formula & symmetry & system & theory & remark & result \\
\hline
orthorhombic ordered InP$_{0.4}$Sb$_{0.6}$ & Imm2, #44 & (100) surface plane, 6.6 Å film & LDA & - & E$_{vac}$ − E$_{CBM}$ 4.65 eV \\
orthorhombic MgAl$_3$B$_8$ & Pmmm, #47 & neutral V$_\text{B}$ (site 3 of 3), 48-atom cell & PBEsol & - & average outward relaxation of the first-neighbor shell around the defect 0.091 Å; max. displacement of host atoms 0.133 Å \\
trigonal Cu$_2$InGaO$_4$ & P-3m1, #164 & Pb$_\text{In}$, 1 in 4 & HSE06 & doubtful & net μ$_{spin}$ per cell 0.500 μ_B; largest on-site spin moment 0.128 μ_B \\
ZrTiS2Se2 & P-3m1 & - & PBE+D3(BJ) & doubtful & mean density of states in a window of roughly ±0.4 eV centred on E$_F$ 0.276 states/eV per atom \\